Calculated properties

nickel monosilicide, (001)-oriented film, ≈11 Å thick, Si → Ge substitution at the outermost Si sites
functional: DFT-PBE
mean distance to the nearest neighbour: 2.294 Å
height between the outermost atoms: 10.56 Å
distance from a replaced site to the nearest atom of the rest of the film: 2.397 Å

platinum, (111)-oriented film, ≈9 Å thick, Pt → Ru substitution at the outermost Pt sites
functional: DFT-PBE
mean distance to the nearest neighbour: 2.676 Å
height between the outermost atoms: 6.613 Å
distance from a replaced site to the nearest atom of the rest of the film: 2.676 Å

(11-20)-oriented rhombohedral Al1 C1 Ta2 surface (space group R-3m), 9.2-Å-thick slab
functional: DFT-PBEsol
mean distance to the nearest neighbour: 2.298 Å
distance between the film's outermost nuclei: 7.736 Å
shortest distance between two atoms: 2.078 Å

BAl2As2Sb (space group Imm2), (100) surface, 7.8 Å film
functional: DFT-PBEsol
mean distance to the nearest neighbour: 2.227 Å
distance between the film's outermost nuclei: 6.264 Å
shortest distance between two atoms: 2.027 Å

(110)-oriented tetragonal Cr1 N2 Ti1 surface (space group P4/mmm), 4.2-Å-thick slab
functional: DFT-PBEsol
mean distance to the nearest neighbour: 1.972 Å
distance between the film's outermost nuclei: 2.286 Å
shortest distance between two atoms: 1.954 Å

(11-20)-oriented hexagonal molybdenum phosphide surface (space group P-6m2), 8.1-Å-thick slab
functional: DFT-PBE
mean distance to the nearest neighbour: 2.422 Å
distance between the film's outermost nuclei: 6.753 Å
shortest distance between two atoms: 2.390 Å

(11-20)-oriented rhombohedral Ag1 Cr1 Se1 Te1 surface (space group R3m), 8.6-Å-thick slab
functional: DFT-PBEsol
mean distance to the nearest neighbour: 2.465 Å
distance between the film's outermost nuclei: 6.541 Å
shortest distance between two atoms: 2.385 Å

(11-20)-oriented trigonal Cd1 S2 Se2 Zn3 surface (space group P3m1), 4.0-Å-thick slab
functional: DFT-PBE
mean distance to the nearest neighbour: 2.345 Å
distance between the film's outermost nuclei: 2.849 Å
shortest distance between two atoms: 2.262 Å